Calculated properties

| Compound | Theory | Remark | Surface migration energy by the hopping mechanism, easiest direction [eV] |
|---|---|---|---|
| a single Cu adatom on Cu(111) under 1.5% of biaxial tension | RPBE | not checked against measurements | 0.057 |